{"formula": "α-GaN", "case": "fluorine-indium pair (F_{N}–In_{Ga}), charge +1, spin 1/2, about Cs symmetry, nucleus: Ga with 4 N at 1.93 to 1.95 Å, 3.26 Å from the atom with the most spin, mean of 2 alike", "xc": "HSE06", "remark": "this charge is never the stable one; the isotropic part lacks core polarization", "smallest-magnitude principal value of the ⁶⁹Ga hyperfine tensor [MHz]": 30.0, "intermediate-magnitude principal value of the ⁶⁹Ga hyperfine tensor [MHz]": 30.6, "gallium-69 hyperfine parameter along the principal axis of strongest coupling [MHz]": 36.7}
{"formula": "ZB AsGa", "case": "hafnium on the gallium site (Hf_{Ga}), charge 0, spin 1/2, about D2 symmetry, nucleus: Ga with 4 As at 2.44 to 2.45 Å, 8.04 Å from the atom with the most spin, mean of 4 alike", "xc": "HSE06", "remark": "the isotropic part lacks core polarization", "smallest-magnitude principal value of the ⁶⁹Ga hyperfine tensor [MHz]": 9.53, "intermediate-magnitude principal value of the ⁶⁹Ga hyperfine tensor [MHz]": 9.64, "gallium-69 hyperfine parameter along the principal axis of strongest coupling [MHz]": 10.7}